{"compound": "monoclinic Al2Se3", "space_group": "Cc, monoclinic", "system": "Al_Se center, Wyckoff site 4a, x = 0.15, y = 0.25, z = 0.89", "method": "r²SCAN+rVV10 with HSE06 band edges", "remark": "further charges may be stable", "zero-phonon line (ZPL) for hole capture at q = -1 [eV]": 1.64, "lattice relaxation energy for hole capture by the -1 charge state [eV]": 0.41, "average phonon energy for hole capture in charge state -1 [meV]": 36, "lower bound on the HR factor for hole capture at charge -1": 11.3, "ΔEb (classical, nonradiative hole capture, q = -1) [eV]": 0.93, "emission peak energy for radiative hole capture in charge state -1 [eV]": 1.23}
{"compound": "trigonal Yb2O2(CN2)", "space_group": "P-3m1, trigonal", "system": "(0001) surface plane, O-terminated, with Yb beneath, from the bulk band edges", "method": "HSE06", "CBM depth below vacuum [eV]": 3.1}
{"compound": "cubic ordered In0.25Al0.75P", "space_group": "P-43m, cubic", "system": "V_P center, growth conditions most conducive to defect formation", "method": "r²SCAN with HSE06 band edges", "formation energy E_f of the defect with charge -3 for a Fermi level at the top of the valence band [eV]": 10.03}
{"compound": "Li3LaAs2", "space_group": "P-3m1", "system": "(01-12) surface, ending in As over Li", "method": "r²SCAN", "γ_surf [J/m2]": 0.7}